HF + Si(OH)(CH$_2$SiH$_3$)$_3$ → SiH$_3$(CH$_3$) + SiF(OH)(CH$_2$SiH$_3$)$_2$ (in water), undissociated species, c = 1 mol/L, pure H2O as implicit solvent only; r²SCAN-D4/SMD//B3LYP-D4 (remark: checked against only a few measurements; the continuum hydrates HF too weakly); reaction free energy at 25 °C -143.9 kJ mol⁻¹
H$_2$O + SiHBr(SiH$_3$)$_2$ → HBr + SiH(OH)(SiH$_3$)$_2$ (in water), undissociated species, c = 1 mol/L, pure H2O as implicit solvent only; LC-ωPBE-D3(BJ)/SMD//B3LYP-D4 (remark: checked against only a few measurements); reaction free energy at 25 °C 21.7 kJ mol⁻¹
Si(OH)$_2$(OSiH$_3$)(CH$_2$CH$_2$CH$_3$) + H$_2$O → Si(OH)$_3$(CH$_2$CH$_2$CH$_3$) + SiH$_3$(OH) (in water), undissociated species, c = 1 mol/L, pure H2O as implicit solvent only; PBE0-D3(BJ)/SMD//B3LYP-D4 (remark: checked against only a few measurements); reaction free energy at 25 °C 7.2 kJ mol⁻¹
aqueous reaction H2O + [BF(OH)2(OSiH3)]⁻ → [BF(OH)3]⁻ + SiH3(OH), undissociated species, c = 1 mol/L, pure H2O as implicit solvent only; r²SCAN-D4/SMD//B3LYP-D4 (remark: checked against only a few measurements); reaction free energy at 25 °C 7.7 kJ mol⁻¹
H$_2$O$_2$ + Mo(O)$_2$(OH)(OMo(O)$_2$(OH)) → Mo(O)$_2$(OH)$_2$ + Mo(O)$_2$(OH)(OOH) (in water), undissociated species, c = 1 mol/L, pure H2O as implicit solvent only; r²SCAN-D4/SMD//B3LYP-D4 (remark: checked against only a few measurements); reaction free energy at 25 °C 7.5 kJ mol⁻¹
the aqueous reaction Si(OH)2(OSiH3)(CH2CH3) + H2O → Si(OH)3(CH2CH3) + SiH3(OH), undissociated molecules at 1 mol/L in pure water, no explicit solvent; r²SCAN-D4/SMD//B3LYP-D4 (remark: checked against only a few measurements); reaction free energy at 25 °C 5.7 kJ mol⁻¹
HCl + Ge(OH)₃(OGeF(OH)₂) → GeFCl(OH)₂ + Ge(OH)₄ (in water), in pure water, 1 M undissociated molecules, continuum solvation only; ωB97M-V/C-PCM//B3LYP-D4 (remark: checked against only a few measurements); reaction free energy at 25 °C -21.1 kJ mol⁻¹
the aqueous reaction HF + SiCl(OH)2(OSiH3) → HCl + SiF(OH)2(OSiH3), undissociated molecules at 1 mol/L in pure water, no explicit solvent; r²SCAN-D4/SMD//B3LYP-D4 (remark: checked against only a few measurements; the continuum hydrates HF too weakly); reaction free energy at 25 °C -46.5 kJ mol⁻¹
the aqueous reaction CH3C(O)OOH + SiF3(Si(SiH3)3) → CH3COOH + SiF3(OSi(SiH3)3), undissociated molecules at 1 mol/L in pure water, no explicit solvent; DLPNO-CCSD(T)/CBS//B3LYP-D4 plus ωB97M-V/SMD solvation (remark: checked against only a few measurements); reaction free energy at 25 °C -510.7 kJ mol⁻¹
SiF$_2$(SiH$_3$)$_2$ + H$_3$PO$_4$ = SiF$_2$(SiH$_3$)(OP(O)(OH)$_2$) + SiH$_4$ (aqueous, forward reaction), undissociated species, c = 1 mol/L, pure H2O as implicit solvent only; PBE0-D3(BJ)/SMD//B3LYP-D4 (remark: checked against only a few measurements); reaction free energy at 25 °C -96.9 kJ mol⁻¹
HF + SiF$_2$(CH$_2$SiH$_3$)$_2$ → SiH$_3$(CH$_3$) + SiF$_3$(CH$_2$SiH$_3$) (in water), undissociated species, c = 1 mol/L, pure H2O as implicit solvent only; ωB97M-V/SMD//B3LYP-D4 (remark: checked against only a few measurements; the continuum hydrates HF too weakly); reaction free energy at 25 °C -121.1 kJ mol⁻¹; electronic reaction energy ΔE -115.8 kJ mol⁻¹
aqueous reaction Si(OH)2(OSiH3)(CH=CH2) + H3PO4 → Si(OH)2(CH=CH2)(OP(O)(OH)2) + SiH3(OH), undissociated species, c = 1 mol/L, pure H2O as implicit solvent only; ωB97M-V/C-PCM//B3LYP-D4 (remark: checked against only a few measurements); reaction free energy at 25 °C 8.5 kJ mol⁻¹
the aqueous reaction H2O + SiH2(OH)(OSiH3) → SiH2(OH)2 + SiH3(OH), undissociated molecules at 1 mol/L in pure water, no explicit solvent; ωB97M-V/C-PCM//B3LYP-D4 (remark: checked against only a few measurements); reaction free energy at 25 °C 5.8 kJ mol⁻¹
reaction HF + Sc(OH)$_2$(OSc(OH)$_2$(H$_2$O))(H$_2$O) → ScF(OH)$_2$(H$_2$O) + Sc(OH)$_3$(H$_2$O) in water, undissociated species, c = 1 mol/L, pure H2O as implicit solvent only; ωB97M-V/C-PCM//B3LYP-D4 (remark: checked against only a few measurements); reaction free energy at 25 °C -21.6 kJ mol⁻¹
aqueous reaction H2O + [SiF3(OB(OH)3)]⁻ → [B(OH)4]⁻ + SiF3(OH), undissociated species, c = 1 mol/L, pure H2O as implicit solvent only; PBE0-D3(BJ)/SMD//B3LYP-D4 (remark: checked against only a few measurements); reaction free energy at 25 °C 25.8 kJ mol⁻¹
the aqueous reaction HF + GeH3(GeH3) → GeH2F(GeH3) + H2, undissociated molecules at 1 mol/L in pure water, no explicit solvent; ωB97M-V/SMD//B3LYP-D4 (remark: checked against only a few measurements; the continuum hydrates HF too weakly); reaction free energy at 25 °C -30.1 kJ mol⁻¹; electronic reaction energy ΔE -24.3 kJ mol⁻¹
H$_2$O + GeCl$_3$(OGeH$_3$) → GeH$_3$(OH) + GeCl$_3$(OH) (in water), undissociated species, c = 1 mol/L, pure H2O as implicit solvent only; LC-ωPBE-D3(BJ)/SMD//B3LYP-D4 (remark: checked against only a few measurements); reaction free energy at 25 °C 5.3 kJ mol⁻¹
HCl + In(OH)$_2$(NH$_2$)(H$_2$O) → NH$_3$ + InCl(OH)$_2$(H$_2$O) (in water), undissociated species, c = 1 mol/L, pure H2O as implicit solvent only; DLPNO-CCSD(T)/CBS//B3LYP-D4 plus ωB97M-V/SMD solvation (remark: checked against only a few measurements); reaction free energy at 25 °C -53.9 kJ mol⁻¹
H$_2$O$_2$ + SiH(SiH$_3$)$_2$(OSiH$_3$) → H$_2$O + SiH(SiH$_3$)(OSiH$_3$)$_2$ (in water), undissociated species, c = 1 mol/L, pure H2O as implicit solvent only; r²SCAN-D4/SMD//B3LYP-D4 (remark: checked against only a few measurements); reaction free energy at 25 °C -515.2 kJ mol⁻¹
HF + GeH(SiH$_3$)$_3$ → GeF(SiH$_3$)$_3$ + H$_2$ (in water), undissociated species, c = 1 mol/L, pure H2O as implicit solvent only; PBE0-D3(BJ)/SMD//B3LYP-D4 (remark: checked against only a few measurements; the continuum hydrates HF too weakly); reaction free energy at 25 °C -6.5 kJ mol⁻¹
H$_2$O + InCl$_2$(SbH$_2$)(H$_2$O) → InCl$_2$(OH)(H$_2$O) + SbH$_3$ (in water), undissociated species, c = 1 mol/L, pure H2O as implicit solvent only; PBE0-D3(BJ)/SMD//B3LYP-D4 (remark: checked against only a few measurements); reaction free energy at 25 °C 79.1 kJ mol⁻¹
H$_3$PO$_4$ + Si(OH)$_3$(OBF(OH)) → P(O)(OH)$_2$(OBF(OH)) + Si(OH)$_4$ (in aqueous solution), undissociated species, c = 1 mol/L, pure H2O as implicit solvent only; r²SCAN-D4/SMD//B3LYP-D4 (remark: checked against only a few measurements); reaction free energy at 25 °C 7.3 kJ mol⁻¹
reaction HCl + Y(OH)$_2$(OY(OH)$_2$(H$_2$O))(H$_2$O) → YCl(OH)$_2$(H$_2$O) + Y(OH)$_3$(H$_2$O) in water, undissociated species, c = 1 mol/L, pure H2O as implicit solvent only; ωB97M-V/SMD//B3LYP-D4 (remark: checked against only a few measurements); reaction free energy at 25 °C -43.8 kJ mol⁻¹; electronic reaction energy ΔE -33.0 kJ mol⁻¹
HF + GeH(OH)$_3$ → H$_2$ + GeF(OH)$_3$ (in water), undissociated species, c = 1 mol/L, pure H2O as implicit solvent only; ωB97M-V/SMD//B3LYP-D4 (remark: checked against only a few measurements; the continuum hydrates HF too weakly); reaction free energy at 25 °C -36.8 kJ mol⁻¹; electronic reaction energy ΔE -30.7 kJ mol⁻¹
H$_2$O$_2$ + GeH(OH)$_2$(SiH$_3$) → H$_2$O + Ge(OH)$_3$(SiH$_3$) (in water), undissociated species, c = 1 mol/L, pure H2O as implicit solvent only; r²SCAN-D4/SMD//B3LYP-D4 (remark: checked against only a few measurements); reaction free energy at 25 °C -381.9 kJ mol⁻¹
the aqueous reaction HF + H8F2O5Si5 (SMILES F[Si]1(F)O[SiH2]O[SiH2]O[SiH2]O[SiH2]O1) → SiF3(OSiH2OSiH2OSiH2OSiH2OH), undissociated molecules at 1 mol/L in pure water, no explicit solvent; LC-ωPBE-D3(BJ)/SMD//B3LYP-D4 (remark: checked against only a few measurements; the continuum hydrates HF too weakly); reaction free energy at 25 °C 8.1 kJ mol⁻¹
the aqueous reaction H2O + As(OH)2(OAs(OH)2) → As(OH)3 + As(OH)3, undissociated molecules at 1 mol/L in pure water, no explicit solvent; ωB97M-V/SMD//B3LYP-D4 (remark: checked against only a few measurements); reaction free energy at 25 °C -12.7 kJ mol⁻¹; electronic reaction energy ΔE 17.9 kJ mol⁻¹
HBr + In(OH)$_2$(AsH$_2$)(H$_2$O) → AsH$_3$ + InBr(OH)$_2$(H$_2$O) (in water), undissociated species, c = 1 mol/L, pure H2O as implicit solvent only; ωB97M-V/C-PCM//B3LYP-D4 (remark: checked against only a few measurements); reaction free energy at 25 °C -62.1 kJ mol⁻¹
the aqueous reaction H3PO4 + Si(OH)3(OSiF3) → SiF3(OP(O)(OH)2) + Si(OH)4, undissociated molecules at 1 mol/L in pure water, no explicit solvent; ωB97M-V/C-PCM//B3LYP-D4 (remark: checked against only a few measurements); reaction free energy at 25 °C 25.8 kJ mol⁻¹
Si(NH$_2$)$_3$(NHCH$_3$) + H$_3$PO$_4$ → CH$_3$(NH$_2$) + Si(NH$_2$)$_3$(OP(O)(OH)$_2$) in aqueous solution, undissociated species, c = 1 mol/L, pure H2O as implicit solvent only; PBE0-D3(BJ)/SMD//B3LYP-D4 (remark: checked against only a few measurements); reaction free energy at 25 °C -94.1 kJ mol⁻¹
the aqueous reaction HF + SiH(GeH3)(SiH3)2 → SiHF(GeH3)(SiH3) + SiH4, undissociated molecules at 1 mol/L in pure water, no explicit solvent; PBE0-D3(BJ)/SMD//B3LYP-D4 (remark: checked against only a few measurements; the continuum hydrates HF too weakly); reaction free energy at 25 °C -70.1 kJ mol⁻¹
aqueous reaction HF + C3H12O2Si3 (SMILES O[Si]1(O)C[SiH2]C[SiH2]C1) → SiF(OH)2(CH2SiH2CH2SiH2CH3), undissociated species, c = 1 mol/L, pure H2O as implicit solvent only; ωB97M-V/C-PCM//B3LYP-D4 (remark: checked against only a few measurements); reaction free energy at 25 °C -107.3 kJ mol⁻¹